Ag located at the Σ5 (001) twist grain boundary of fcc Rh, solute swapped for a Rh atom 1.1 Å from the plane of the boundary, one per 0.72 nm² of boundary area by r²SCAN (remark: this method missed its lab check) → segregation energy from substitutional solution in bulk rhodium (negative when the solute is bound) -0.33 eV